{"compound": "TaGe", "space_group": "Fm-3m", "method": "r2SCAN", "energy of formation [eV/atom]": 0.1}
{"compound": "Sr2Ca4TeSe5", "space_group": "C2", "method": "rev-vdW-DF2", "remark": "doubtful: it includes the strain energy of another functional's geometry", "energy of formation [eV/atom]": -2.0}
{"compound": "CdPb3STe3", "space_group": "Amm2", "method": "optB86b-vdW", "remark": "doubtful: it includes the strain energy of another functional's geometry", "energy of formation [eV/atom]": -0.4}
{"compound": "BePb2Sn3Te6", "space_group": "C2/m", "method": "HSE06", "remark": "doubtful: it includes the strain energy of another functional's geometry", "energy of formation [eV/atom]": -0.2}
{"compound": "Li2KCsS2", "space_group": "P4mm", "method": "PBEsol", "energy of formation [eV/atom]": -1.2}
{"compound": "Bi2SnAu3", "space_group": "I4/mmm", "method": "OFR2", "energy of formation [eV/atom]": 0.0}
{"compound": "fluorite-type silicon dioxide", "method": "PBEsol", "energy of formation [eV/atom]": -1.8, "experiment": "SiO2 (alpha, P3121): formation enthalpy -910.94 kJ/mol (298 K)"}
{"compound": "Ag2B", "space_group": "P-3m1", "method": "PET-OMat-S (machine-learned potential)", "energy of formation [eV/atom]": 0.2}
{"compound": "GaBrI2", "space_group": "P-1", "method": "r2SCAN+D4", "remark": "doubtful: it includes the strain energy of another functional's geometry", "energy of formation [eV/atom]": -0.9}
{"compound": "Zr3TiBi2As2", "space_group": "P3m1", "method": "r2SCAN+SOC", "energy of formation [eV/atom]": -0.9}
{"compound": "ordered InSe0.5S2.5", "space_group": "P1", "method": "HSE06+D3(BJ)", "energy of formation [eV/atom]": -0.4}
{"compound": "ordered HgS0.8Te0.2", "space_group": "R3m", "method": "PBEsol", "energy of formation [eV/atom]": -0.2}
{"compound": "Nb3Ti5", "space_group": "P4/mmm", "method": "HSE06", "remark": "doubtful: it includes the strain energy of another functional's geometry", "energy of formation [eV/atom]": 0.1}
{"compound": "InNaS2", "space_group": "P-3m1", "method": "PBEsol", "energy of formation [eV/atom]": -0.9}
{"compound": "PtW2Ti", "space_group": "Ama2", "method": "HSE06", "energy of formation [eV/atom]": -0.3}
{"compound": "InGa2PSb2", "space_group": "P3m1", "method": "r2SCAN", "energy of formation [eV/atom]": -0.2}
{"compound": "Pd6TiZr2Mg3", "space_group": "Immm", "method": "BEEF-vdW", "energy of formation [eV/atom]": -0.6}
{"compound": "rubidium dibromoiodate", "space_group": "P63/mmc", "method": "PBEsol", "energy of formation [eV/atom]": -1.1}
{"compound": "SrBa2As2O8", "space_group": "R-3m", "method": "r2SCAN", "energy of formation [eV/atom]": -2.5}
{"compound": "Na7BiO6", "space_group": "R3", "method": "r2SCAN", "energy of formation [eV/atom]": -1.4}
{"compound": "cubic tetranickel nitride", "method": "PBEsol", "energy of formation [eV/atom]": 0.0}
{"compound": "SnAg2STe2", "space_group": "P3m1", "method": "PET-MAD-S 1.6 (machine-learned potential)", "energy of formation [eV/atom]": -0.1}
{"compound": "CuRuZrMg", "space_group": "P4mm", "method": "TM", "energy of formation [eV/atom]": -0.2}
{"compound": "Cd5SSeTe3", "space_group": "R3m", "method": "PBEsol", "energy of formation [eV/atom]": -0.4}
{"compound": "HgCuAgSiSe4", "space_group": "I-4", "method": "PBEsol", "energy of formation [eV/atom]": -0.3}
{"compound": "InAuZr", "space_group": "P63/mmc", "method": "optB88-vdW", "remark": "doubtful: it includes the strain energy of another functional's geometry", "energy of formation [eV/atom]": -0.4}
{"compound": "BiCuLa2S5", "space_group": "Ima2", "method": "PET-OMat-S (machine-learned potential)", "energy of formation [eV/atom]": -1.3}
{"compound": "Zn2Hg2S3Se", "space_group": "P3m1", "method": "MS1", "remark": "doubtful: it includes the strain energy of another functional's geometry", "energy of formation [eV/atom]": -0.4}
{"compound": "La2N", "space_group": "P-3m1", "method": "SevenNet-l3i5 (machine-learned potential)", "remark": "doubtful: it relaxed to a cell whose proportions differ from the given one's by over 8%", "energy of formation [eV/atom]": -0.9}
{"compound": "SrTiO3", "space_group": "P21/m", "method": "PBEsol", "energy of formation [eV/atom]": -3.2, "experiment": "SrTiO3 (Pm-3m): formation enthalpy -1672.4 kJ/mol (298 K)"}
{"compound": "CdMg5O6", "space_group": "P-6m2", "method": "HSE06", "energy of formation [eV/atom]": -2.4}
{"compound": "Al4N3As", "space_group": "Pmm2", "method": "LDA", "remark": "doubtful: it includes the strain energy of another functional's geometry", "energy of formation [eV/atom]": -1.2}